Calculated properties

polar Pca2_1 Hf0.5Zr0.5O2(001) slab between two RuAl(110) electrodes held at the same potential, 8 cation planes thick, ordered alloy, CsCl-type RuAl strained to fit the film, abrupt single-domain model, polarization counted from cubic fluorite, with 1/2 O removed and 1/2 F added for each outermost cation at its top interface, polarized away from the top interface, at the interface that the polarization points toward by r2SCAN+rVV10 (remark: not checked against measurements; the film reconstructed here) → areal density of Zr(film)–Ru(electrode) contacts 7.6 per nm², minimum Zr(film)–Ru(electrode) interatomic distance d_min 2.48 Å, mean contact distance d(Zr_film–Ru_electrode) 3.03 Å, areal density of Hf(film)–Ru(electrode) contacts 6.3 per nm², minimum Hf(film)–Ru(electrode) interatomic distance d_min 2.59 Å, mean contact distance d(Hf_film–Ru_electrode) 2.97 Å